DFT results

HSE06 ΔSCF on r2SCAN+rVV10 geometries predicts that a Mo atom (bonded to O and 4 Cl, and to F of the surface) of intact adsorbed MoOCl4 on fluorinated monoclinic HfO<sub>2</sub>(-111) with a surface F density of 18.3 × 10¹⁴ cm⁻² (θ = 0.76 nm⁻²) (remark: not checked against measurements; the surface is metastable, as it has a lower form; less sure for a transition metal in a compound) has a core-level Mo 3d5/2 binding-energy shift (relative to Mo bonded to O and 4 Cl in gaseous MoOCl4) of -0.92 eV.

RPBE ΔSCF on r2SCAN+rVV10 geometries gives a Mo atom (bonded to 6 C) of intact adsorbed Mo(CO)6 on clean Pt(111) (θ = 0.94 nm⁻²) (remark: not checked against measurements; at best metastable, as a reacted form is lower; less sure for a transition metal in a compound) a core-level Mo 3d5/2 binding-energy shift (relative to Mo bonded to 6 C in gaseous hexacarbonylmolybdenum, after adding the adsorbate-free surface's work function) of -1.32 eV.

r2SCAN ΔSCF on r2SCAN+rVV10 geometries predicts that a Mo atom (bonded to 5 Cl, and to 2 Si and 2 Ti of the surface) of intact adsorbed MoCl5 on clean C54 TiSi<sub>2</sub>(001) surface (θ = 0.64 nm⁻²) (remark: not checked against measurements; the thin slab distorts; the surface is metastable, as it has a lower form; at best metastable, as a reacted form is lower; about the mean of a spin-split line; less sure for a transition metal in a compound) has a core-level Mo 3d5/2 binding-energy shift (relative to Mo bonded to 6 C in gaseous hexacarbonylmolybdenum, after adding the adsorbate-free surface's work function) of -2.89 eV, an initial-state part of the Mo 3d5/2 shift (relative to Mo bonded to 6 C in gaseous hexacarbonylmolybdenum, after adding the adsorbate-free surface's work function) of 0.21 eV and a final-state (screening) part of the Mo 3d5/2 shift (relative to Mo bonded to 6 C in gaseous hexacarbonylmolybdenum, after adding the adsorbate-free surface's work function) of -3.10 eV.